## O vacancy near the interface of a SiO2 layer on top of Si3N4, 5.1 Å into the amorphous SiO2 from interface 1, at a site bonded to 2 Si
HISS results
remark: one site in one model; a metastable level in HSE06; includes a wider rearrangement of the stack; not converged with the cell's size; the same calculation in HSE06 missed its lab check
ε(+2/+1) − E_VBM, a-Si3N4: 1.36 eV